{"formula": "Na5VO5", "sg": "C2/c", "xc": "PBE+U", "magnetic moment [μB per atom]": 0.00}
{"formula": "HfSiO4", "sg": "Cmmm", "xc": "PW91", "electron effective mass [electron masses]": 0.52}
{"formula": "SiO2", "sg": "P6_422", "case": "+1.6% biaxial strain in the (0001) plane, other dimensions held", "xc": "PET-MAD-S 1.6 (machine-learned potential)", "lowest optical phonon at the zone centre (negative if imaginary) [cm⁻¹]": 41.11}
{"formula": "rutile ZnF2", "sg": "P4_2/mnm", "case": "-0.8% uniaxial strain along [100]", "xc": "HSE06@PBE", "calculated smallest direct gap [eV]": 6.100, "experiment": "unstrained ZnF2 (P42/mnm): band gap = 7.0 eV"}